formula & space group & system & theory & remark & result \\
\hline
IrCoV2Si2 & P-4m2 & ε_[110] = -1%, uniaxial & HSE06 & - & volume 14 Å³ per atom \\
Ga2Mn2S5 & P6_3/mmc & - & r2SCAN+rVV10 & not the ground state & largest spin moment on one atom 4.426 μB \\